Calculated properties

Ge dangling bond bonded to two Si atoms and one Ge atom near the interface between SiO$_{2}$ and fully relaxed Si$_{0.5}$Ge$_{0.5}$(001), 0.5 Å into the Si0.5Ge0.5 from interface 2, total charge 0, reaction: Ge-H + H′2 → Ge-H′ + HH′ / RPBE (remark: one path at one site in one model; the same calculation in HSE06 missed its lab check) / forward reaction barrier: 1.92 eV / reverse barrier: 1.91 eV / energy difference between final and initial states, E$_{f}$ − E$_{i}$: 0.00 eV
amorphous In-Ga oxide (In:Ga = 3:1), Ga atom (bonded to 5 O; 3.69 Å from the defect) at an O vacancy (charge 0; the missing O was bonded to 2 In and 1 Ga; nearest metals In at 1.6 Å, Ga at 1.6 Å, In at 2.3 Å, In at 3.2 Å and Ga at 3.5 Å) / LAK on r2SCAN geometries (remark: such values missed their lab check; a learned potential made the glass) / ⁷¹Ga quadrupole coupling C_Q (eQV_zz/h): 12.1 MHz
aqueous Si–N bond cleavage in SiH(OH)$_{2}$-NHSiH$_{3}$ (Si3N4 cluster model) by H2O with the assistance of NH$_{3}$, 1 M etchant, 3 more waters treated explicitly, associative channel / ωB97M-V/SMD//B3LYP-D4 (remark: this method missed its lab check) / Gibbs energy change ΔG for forming the prereaction complex from the separated reactants at 25 °C: 21.6 kJ mol⁻¹ / ΔG$_{TS1}$ referenced to the separate reactants (Si–O bond making and H transfer, T = 25 °C): 53.7 kJ mol⁻¹ / free-energy difference at 25 °C (first intermediate, an adduct, minus separated reactants): 45.1 kJ mol⁻¹ / relative free energy of the second transition structure (H transfer) at 25 °C, with the sum of the isolated reactants set to zero: 57.9 kJ mol⁻¹ / ΔG(separated reactants → adduct Int2) at 25 °C: 24.6 kJ mol⁻¹ / Gibbs free energy of the product complex relative to the separated reactants at 25 °C: -10.6 kJ mol⁻¹
HfZrO4 (space group Pc), La on Hf's site next to a vacancy of O, polar orthorhombic phase, Hf and Zr in alternate (001) planes, charge 0, spin 1/2, on the O site with 2 Hf and 1 Zr at a mean 2.11 Å, about C1 symmetry, nucleus: O with 1 Hf at 2.10 Å, 2 Zr at 2.13 to 2.26 Å and 1 La at 2.49 Å, 5.95 Å from the atom with the most spin / r2SCAN on HSE06 geometries (remark: in a test radical the isotropic part was over 25% off the all-electron value) / ¹⁷O isotropic hyperfine coupling constant: -8.73 MHz / anisotropic ¹⁷O hyperfine coupling constant b (A∥ = a + 2b): -1.17 MHz
am-InGaZnO$_{4}$, O atom (bonded to 1 In, 1 Ga and 1 Zn; 2.79 Å from the defect) at an O vacancy holding one H (charge -1; as H on metal; the missing O was bonded to 2 In, 1 Ga and 1 Zn; nearest metals In at 1.8 Å, Zn at 1.9 Å, Ga at 2.3 Å, In at 2.6 Å and Zn at 3.0 Å) / HSE06 on r2SCAN geometries (remark: such values missed their lab check; a learned potential made the glass; it may ionize in a larger cell; metals trap two of the electrons, and in HSE06 such forms are almost never as stable as charge +1) / ¹⁷O QCC (C_Q): 5.43 MHz
β-gallium sesquioxide (space group C2/m, No. 12), O-site S, O site, CN = 3 (Ga), d$_{avg}$ = 1.91 Å, M = 1 μB (q = +1), 0 μB (q = 0) / HISS (remark: one charge is never the lowest (negative U); the host also self-traps holes; such barriers missed their lab check, and real ones can be far lower) / classical barrier for hole capture at charge state 0 (configuration-coordinate diagram): 0.09 eV / non-radiative hole-capture barrier by Marcus theory, starting from charge state 0: 0.06 eV
HfO2 (space group Pca21), interstitial O, net spin 0 μB at charge +2 and 1 μB at charge +1, in a metastable form at charge +2 / DD-r2SCAN (remark: a lower electronic state was found; one charge is never the lowest (negative U); such values missed their lab check) / E$_{em}$ for electron capture at q = +2 (vertical, if radiative): 1.87 eV / vertical excitation energy from the VBM to the defect level, initial charge state +2: 5.01 eV
Sb-site-doped GaSb (F-43m) with 2.7×10²⁰ Se atoms per cm³ (1.56% of that sublattice), neutral dopant superlattice, r2SCAN+rVV10 cell parameters of the undoped host / r²SCAN (remark: the same calculation in HSE06 missed its lab check) / relative shift in the optical (conductivity) effective mass caused by the spin–orbit interaction (undoped host, rigid-band model, matched electron concentration): 1 %
H interstitial near the Si$_{2}$N$_{2}$O–Si(001) interface, 0.5 Å into the Si from interface 1, bonded to 1 Si at charge +1, bonded to 1 Si at charge -1 / r²SCAN (remark: one site in one model; includes a wider rearrangement of the stack; not converged with the cell's size; the same calculation in HSE06 missed its lab check) / +1/-1 CTL with respect to the VBM of Si: 0.45 eV
amorphous In-Ga-Zn oxide (In:Ga:Zn = 3:2:1), O atom (neighbours Ga at 1.88 Å (which has 4 O), Zn at 2.01 Å (4 O), In at 2.38 Å (6 O), In at 2.51 Å (6 O); 3.45 Å from the defect) at an O vacancy holding one H (charge 0; as H on metal; the missing O was bonded to 4 In; nearest metals In at 2.1 Å, In at 2.1 Å, In at 2.1 Å, In at 2.6 Å and In at 2.9 Å) / LAK on r2SCAN geometries (remark: not checked against measurements; a learned potential made the glass; it may ionize in a larger cell; this form is never the stable one in HSE06) / ¹⁷O isotropic hyperfine coupling constant: -91.0 MHz / principal ¹⁷O hyperfine coupling constant of smallest magnitude: -75.0 MHz / intermediate-magnitude principal component of the oxygen-17 hyperfine interaction: -76.0 MHz / largest-magnitude principal value of the ¹⁷O hyperfine tensor: -123 MHz
bare Pt(111), ordered monolayer of the sulfonic acid C4H10O3S (R-SO3H → RSO3* + ½ H2, R = butyl), 3.75 molecules per nm², 1 per cell / rev-vdW-DF2 (remark: this kind of calculation missed its lab check; such changes were mostly too negative) / coating-induced work function change: -0.26 eV
β-Si$_{3}$N$_{4}$(0001) functionalized with 6.0 NH$_{2}$ and 6.0 NH per square nanometer, reaction N-Ta(NtBu)(NEt2)2* + N2H4 → N-Ta(NtBu)(NEt2)(NHNH2)* + HNEt2 (co-reactant's ligand exchange; following N-H* + Ta(NtBu)(NEt2)3 → N-Ta(NtBu)(NEt2)2* + HNEt2; the grafted Ta is bonded to one NH of the surface), computational cell spanning 1.50 nm^2 / rev-vdW-DF2//r2SCAN+rVV10 (remark: not checked against measurements; includes a rearrangement after desorption) / energy of desorption of the volatile reaction product: -0.34 eV
AlN (000$\bar{1}$) surface, H-covered, reaction AlCl3(g) + H* → AlCl2* + HCl(g) (exchange with a surface group; the molecule's Cl atom bonds to the surface group's H atom, and the rest of the molecule stays on the surface) at a surface N atom, 3/4 of top-layer atoms capped by H, 1.00 nm² supercell / rev-vdW-DF2//r2SCAN+rVV10 (remark: not checked against measurements) / reaction energy with reactants and products at infinite separation: -0.53 eV
V_O with added H near the a-HfO$_{2}$/a-Al$_{2}$O$_{3}$ interface, 0.9 Å into the a-Al$_{2}$O$_{3}$ from interface 1 / r²SCAN (remark: one site in one model; a metastable level in HSE06; the glass itself may hold the carrier; the same calculation in HSE06 missed its lab check) / thermodynamic charge-state transition energy (+1/0) measured from the valence band top of amorphous HfO$_{2}$: 4.20 eV
(111)-oriented CoSi$_{2}$ with a bare surface ending in the atomic planes Si, Co, Si, Hf atom (in HfI3; bonded to 3 I, and to 4 Si and 3 Co of the surface) of reacted HfI4 (split into HfI3 (on Co and Si) and I (on Co and Si)), θ = 0.91 nm⁻² / r2SCAN+rVV10 (remark: other products may be lower) / height above the topmost non-hydrogen atom of the adsorbate-free surface: 1.5 Å
otherwise adsorbate-free Ge(001)-(2×1), reaction SiHCl2* → SiHCl* + Cl* (decomposition of an adsorbed fragment; the group's Cl moves to a surface Ge atom that is three or more bonds from its site, and its Si atom bonds to a surface Ge atom that is two bonds from its site) at the two atoms of one dimer (Ge-SiHCl2 and Ge-H), 2.56 nm² simulation cell / HSE06-D3(BJ)//r2SCAN+rVV10 (remark: not checked against measurements; the reference surface relaxed to a lower form) / reaction energy to the product, at the best site found: 0.06 eV
amorphous oxide with a metal composition of In:Ga:Zn = 1:1:2, In atom (bonded to 5 O and 1 H; to 6 O without the defect; 1.91 Å from the defect) at an O vacancy holding two H (charge 0; as two H on metals; the missing O was bonded to 2 In and 2 Zn; nearest metals Zn at 1.8 Å, In at 2.2 Å, In at 2.4 Å, Zn at 2.6 Å and Ga at 3.3 Å) / HSE06 on r2SCAN geometries (remark: such values missed their lab check, which had only other elements; a learned potential made the glass) / ¹¹⁵In NQCC (C_Q): -199 MHz
gaseous CrF3, name: chromium trifluoride / G0W0@ωB97X-D3(BJ)//ωB97X-D3(BJ) (remark: not checked against measurements) / binding energy of occupied level 7 counted down from the HOMO, degenerate levels counted once: 16.8 eV / binding energy of occupied level 8 counted down from the HOMO, degenerate levels counted once: 36.7 eV
interstitial H in amorphous In-Ga-Mg oxide (In:Ga:Mg = 1:1:1), mean over sites / r2SCAN + transition-state theory (remark: a learned potential made the glass; not checked against measurements; in r2SCAN it would probably ionise first at some sites) / log10 of the jump rate in Hz at 100 °C, lowest-barrier H hop between metal neighbours, charge state -1: 2.0 / log10 of the jump rate in Hz at 250 °C, lowest-barrier H hop between metal neighbours, charge state -1: 5.2 / log10 of the jump rate in Hz at 400 °C, lowest-barrier H hop between metal neighbours, charge state -1: 7.0
hydroxylated h-La$_{2}$O$_{3}$(0001) with 10.0 OH nm⁻², surface O atom (bonded to H and 2 La; accepting an H bond from O, donating an H bond to O; 0.4 Å below the adsorbate-free surface's top heavy atom) beside the adsorbed product of the step OH* + H2O2 → OOH* + H2O, θ = 0.83 nm⁻² / r2SCAN+rVV10 (remark: one of several forms of this termination; the surface is metastable, as it has a lower form; the product may have lower forms) / interatomic distance between bonded O and H atoms: 0.97 Å / shortest O–La bond: 2.50 Å / d$_{max}$(O–La): 2.65 Å / H···O distance as donor D in D–H···O: 2.17 Å / H···acceptor distance of the hydrogen bond accepted from O: 1.60 Å
rock-salt phase of AlN containing 12.5 at.% Mg (cation basis) with a compensating N-site vacancy fraction of 4.17%, no applied stress, one SQS realization with cell contents Al$_{42}$Mg$_{6}$N$_{46}$ / r2SCAN+rVV10 (remark: not checked against measurements) / unit-cell edge length a: 4.081 Å
the reaction SiHN(CH3)2* → SiN(CH3)2* + H* on Ni/Si-terminated NiSi(010) (axes b < a < c) / r2SCAN+rVV10//rev-vdW-DF2 (remark: not checked against measurements) / ΔE of reaction with adsorbates at infinite separation: -0.06 eV
otherwise hydrogen-terminated 4H-SiC(11$\bar{2}$0) surface, reaction SiH3CH3(g) → SiH2CH3* + H* (dissociative adsorption; SiH2CH3 goes to the C atom and H to the Si atom) at two bonded surface atoms (bare Si and bare C), computational cell spanning 1.07 nm^2 / rev-vdW-DF2//r2SCAN+rVV10 (remark: not checked against measurements) / adsorption energy E$_{ads}$ of the reactant (negative = exothermic): -0.57 eV / ΔE$_{rxn}$ (separated reactants → product): -2.59 eV
OsSi (osmium monosilicide) (space group Pm$\bar{3}$m, No. 221), Os randomly substituted for Si, defect concentration 12% on the Si sublattice, 6.1 per 100 sites overall, FM starting configuration / LDA on PBEsol geometries (remark: relaxed without spin) / site-averaged absolute magnetic moment: 0.00 μB / maximum absolute atomic magnetic moment: 0.49 μB